crystal & system & method & remark & thermochemical reaction threshold ΔE(0 K) [eV] \\
\hline
S-atom loss on electron ionization of gaseous PtS2 (products: PtS⁺ + S + 2 e⁻) & - & ωB97M-V//ωB97X-D3(BJ) & not checked against measurements; unsure, as CCSD(T) disagrees; spin-contaminated & 12.28 \\
the gas-phase dissociative ionization e⁻ + EtCpH → C6H7⁺ (SMILES [CH2]C1=CC=CC1) + CH3 + 2 e⁻ & parent molecule: 1-ethylcyclopentadiene & CCSD(T)//ωB97X-D3(BJ) & - & 9.94 \\
dissociative electron capture by Ni(PF3) in the gas phase to form Ni⁻ and PF3 & - & PBE0-D3(BJ)//ωB97X-D3(BJ) & not checked against measurements; the double hybrid and the other functionals disagree & 0.09 \\
dissociative ionization of gaseous CFClBr2 into CClBr2 + F⁺ + 2 e⁻ by electron impact & - & PBE0-D3(BJ)//ωB97X-D3(BJ) & - & 21.72 \\
the gas-phase dissociative electron attachment e⁻ + WO2F2 → WO2F + F⁻ & - & B2GP-PLYP-D3(BJ)//ωB97X-D3(BJ) & not checked against measurements & 2.75 \\
dissociative attachment process e + WHF2 → F⁻ + WHF in the gas phase & - & r2SCAN-D4//ωB97X-D3(BJ) & not checked against measurements; a ground state's spin is unsure & 2.62 \\
Li⁺ + OAc⁻ ion-pair channel in electron collisions with gas-phase Li(OAc) & - & r2SCAN-D4//ωB97X-D3(BJ) & not checked against measurements & 7.30 \\
gas-phase dissociative electron attachment e⁻ + BMeF → BMe + F⁻ & - & CCSD(T)//ωB97X-D3(BJ) & not checked against measurements & 2.51 \\
H-atom loss on electron ionization of gaseous GeHF2Cl (products: GeF2Cl⁺ + H + 2 e⁻) & - & CCSD(T)//ωB97X-D3(BJ) & not checked against measurements & 12.94 \\
the gas-phase dissociative ionization e⁻ + W(O)H2 → WH2 + O⁺ + 2 e⁻ & - & r2SCAN-D4//ωB97X-D3(BJ) & not checked against measurements & 21.35 \\
e + CoCl(OH) → OH + CoCl+ + 2e (dissociative ionization, gas phase) & - & B2GP-PLYP-D3(BJ)//ωB97X-D3(BJ) & not checked against measurements & 12.79 \\
gas-phase dissociative ionization e⁻ + Ti(NH2)3(NMe2) → Ti(NH2)2(NMe2) + NH2⁺ + 2 e⁻ & - & B2GP-PLYP-D3(BJ)//ωB97X-D3(BJ) & not checked against measurements & 14.89 \\
O-atom loss on electron ionization of gaseous SeO2Cl2 (products: SeOCl2⁺ + O + 2 e⁻) & - & B2GP-PLYP-D3(BJ)//ωB97X-D3(BJ) & not checked against measurements & 13.10 \\
gas-phase dissociative electron attachment e⁻ + Si(tBu)Cl3 → SiCl3⁻ + tBu & - & PBE0-D3(BJ)//ωB97X-D3(BJ) & not checked against measurements & 0.64 \\
gas-phase dissociative ionization e⁻ + Ir(NMe2) → Ir⁺ + NMe2 + 2 e⁻ & - & CCSD(T)//ωB97X-D3(BJ) & not checked against measurements; a large triples correction; a ground state's spin is unsure & 11.56 \\
gas-phase dissociative ionization e⁻ + BMe(NH3) → B(NH3)⁺ + CH3 + 2 e⁻ & - & PBE0-D3(BJ)//ωB97X-D3(BJ) & not checked against measurements & 9.76 \\
the gas-phase dissociative ionization e⁻ + GeN → Ge⁺ + N + 2 e⁻ & parent molecule: germanium mononitride & PBE0-D3(BJ)//ωB97X-D3(BJ) & not checked against measurements & 11.26 \\
gas-phase dissociative electron attachment e⁻ + SbMe2(NHMe) → SbMe2⁻ + NHMe & - & B2GP-PLYP-D3(BJ)//ωB97X-D3(BJ) & not checked against measurements & 1.68 \\
dissociative electron attachment to gas-phase FeCl3 yielding FeCl2⁻ + Cl & - & PBE0-D3(BJ)//ωB97X-D3(BJ) & not checked against measurements & 0.48 \\
the gas-phase dissociative ionization e⁻ + BBr2(SH) → BBr2 + SH⁺ + 2 e⁻ & - & CCSD(T)//ωB97X-D3(BJ) & not checked against measurements & 14.77 \\
the gas-phase dissociative electron attachment e⁻ + WF2Cl2 → WFCl2 + F⁻ & - & CCSD(T)//ωB97X-D3(BJ) & not checked against measurements & 1.59 \\
dissociative electron capture by Ti(SH) in the gas phase to form Ti⁻ and SH & - & B2GP-PLYP-D3(BJ)//ωB97X-D3(BJ) & not checked against measurements & 3.15 \\
electron-induced heterolytic cleavage of gas-phase LiBr into the Li cation and the Br anion & - & ωB97M-V//ωB97X-D3(BJ) & not checked against measurements & 6.30 \\
gas-phase dissociative ionization e⁻ + MoCpH(CO)3 → MoCp(CO)3 + H⁺ + 2 e⁻ & - & B2GP-PLYP-D3(BJ)//ωB97X-D3(BJ) & not checked against measurements & 16.39 \\